First-principles data

niobium phosphide (I41md) (+3% equibiaxial strain in (001)) was studied in DFT (PBE), where its strain normal to the (001) plane equals -2.624 %.